The (100) surface of SrCuNiP2 (space group I-4m2) (12.0 Å film) was studied in r2SCAN meta-GGA, where its surface energy equals 1.1 J/m².
Within HSE06 hybrid DFT, NaTbS2 (space group #166) is found to have a calculated energy gap between occupied and unoccupied states of 3.000 eV and a maximum atom-resolved spin moment of 5.899 Bohr magnetons.
Within HSE06 hybrid DFT, the (001) α-Cu3V2O8 surface (space group #2) (slab thickness = 6.1 Å) is found to have an E_vac − E_VBM of 7.8 eV.
Within B3LYP, In3GaAl4N8 (space group #8) is found to have a calculated largest eigenvalue gap in the neighborhood of the Fermi level of 2.773 eV and a calculated energy gap between occupied and unoccupied states of 2.773 eV.
Ge substituting for C in CV2 (space group P-3m1) (1 in 9) was studied in r2SCAN meta-GGA, where its substitution energy E_sub equals 4.9 eV.
Within MACE-MPA-0 (machine-learned potential), calcium replacing strontium in SrPtAs (space group #109) (1 in every 10 substituted) is found to have a substitution energy E_sub of 0.1 eV.
Within r2SCAN meta-GGA, a neutral Br interstitial in Rb2TiBr6 (space group Fm-3m) (36-atom cell) (remark: doubtful) is found to have a total spin moment per cell of 0.000 Bohr magnetons and a maximum atom-resolved spin moment of 0.000 Bohr magnetons.
Within HSE06 hybrid DFT, neutral interstitial fluorine in MgV2O2F6 (space group #5) (33-atom supercell) is found to have a calculated energy gap between occupied and unoccupied states of 0.851 eV, a total spin moment per cell of 5 Bohr magnetons and a maximum atom-resolved spin moment of 0.859 Bohr magnetons.
Within PET-OMat-S (machine-learned potential), TaMoSi (space group P-62m) is found to have a Hill-averaged shear modulus GH of 120.6 GPa, a VRH Young's modulus of 305.3 GPa, an elastic stiffness coefficient c11 of 384.4 GPa, an elastic stiffness coefficient c12 of 143.5 GPa, an elastic stiffness coefficient c13 of 150.0 GPa and an elastic stiffness coefficient c33 of 307.3 GPa.
Within rev-vdW-DF2, Bi4SeTe5 (space group #10) is found to have an E_onset (α = 10 μm⁻¹) of 1.050 eV, an optical reflectivity at a wavelength of 589 nm of 73.28 %, an optical constant n at 589 nm of 4.785, an optical constant n at 193 nm of 1.745 and an extinction coefficient at 193 nm of 1.112.
Neutral zinc on the thallium site in TlZnCl3 (space group #9) (30-atom simulation cell, with respect to the elemental phases) was studied in HSE06 hybrid DFT (remark: doubtful: it relaxed to a cell whose proportions differ from the given one's by over 8%), where its E_f equals 1.9 eV.
Within DFT (PBEsol), the (11-20) IrRhCoNi surface (space group #160) (slab thickness = 6.6 Å) is found to have a surface energy of 2.8 J/m².
A (110) film of In2Te (about 12 Å thick, with Tl for the outermost In) was studied in r2SCAN meta-GGA, where its WF equals 4.2 eV.
Within r2SCAN meta-GGA, nickel replacing gold (next to 11 Au, 1 Pt and 1 Sr) in SrPtAu11 (space group #2) (1 in every 22 substituted) is found to have a length of lattice vector a of 5.669 Å, a unit-cell parameter b of 7.175 Å, a c-axis length of 7.220 Å and a per-atom volume change ΔV/V0 of -0.548 %.
ZnAlGaSiAs4 (space group I-4) was studied in r2SCAN meta-GGA, where its formation energy equals -0.4 eV atom⁻¹.
Within r2SCAN meta-GGA, Zr3FeCu (space group #12) is found to have a formation energy of 0.0 eV atom⁻¹.